* Cl on S's site near the interface of amorphous HfO2 on monolayer MoS2, 1.3 Å into the monolayer MoS2 from interface 1: TASK (remark: one site in one model; includes a wider rearrangement of the stack; the same calculation in HSE06 missed its lab check) trap energy above the valence band of 1L MoS2, +1/0 transition 1.60 eV